{"compound": "Hf6BaRbN9", "space_group": "P312", "method": "r2SCAN", "density ρ [g/cm³]": 9.32, "ΔE vs. competing phases [meV/atom]": -17, "atomisation energy per atom [eV atom⁻¹]": 6.65}
{"compound": "SnHf2CaS6", "space_group": "Pmc21", "method": "HSE06", "calculated energy band gap [eV]": 1.7}